First-principles data

Na2Ca2(CO3)3 (Amm2, No. 38) by r²SCAN+rVV10 -> depth of the self-trapped hole's level 2.42 eV, hole self-trapping energy 0.929 eV
La3SbS6 (P21, No. 4) by r²SCAN+rVV10 -> volume 27 Å³ per atom